Computed values

| compound | system | method | remark | result |
|---|---|---|---|---|
| amorphous SiO₂ surface at a coverage of 4.1 OH per nm² | C atom (in C3H7Cl2Si; bonded to 2 H and 2 C) of the adsorbed product of the step O-H* + Si(nPr)Cl3 → O-Si(nPr)Cl2* + HCl, coverage 0.69 × 10¹⁴ cm⁻² | r2SCAN ΔSCF on r2SCAN+rVV10 geometries | not checked against measurements; one small patch, and a learned potential made the glass; the surface is metastable, as it has a lower form; the product may have lower forms | core-level C 1s binding-energy shift (relative to C bonded to 2 H and 2 C in gaseous Si(nPr)Cl3) -0.53 eV; initial-state part of the C 1s shift (relative to C bonded to 2 H and 2 C in gaseous Si(nPr)Cl3) 0.04 eV; final-state (screening) part of the C 1s shift (relative to C bonded to 2 H and 2 C in gaseous Si(nPr)Cl3) -0.57 eV |
| OH- and H-passivated Si(100)-2×1 (one of each per dimer, OH lining one side of the row and H the other) | C atom (in C12H33HfN4; bonded to 3 H and N; one of 4 alike) of reacted Hf(NEtMe)4 (turned into C12H33HfN4 (with H from the slab, on O)), coverage 0.42 × 10¹⁴ cm⁻² | HSE06 ΔSCF on r2SCAN+rVV10 geometries | not checked against measurements; other products may be lower | ΔBE(C 1s) relative to C bonded to 3 H and 1 N in Hf(NEtMe)4(g) -1.26 eV |